{"formula": "W3NbS8", "sg": "No. 187", "xc": "GFN1-xTB (tight binding)", "density of states N(E) averaged over approximately EF ± 0.4 eV [states/eV per atom]": 0.263, "modulus of rigidity (Hill average) [GPa]": 27.70, "Young's modulus (Voigt–Reuss–Hill average) [GPa]": 72.07, "elastic constant C11 [GPa]": 179.9, "elastic constant C12 [GPa]": 41.00, "elastic constant C13 [GPa]": 14.64}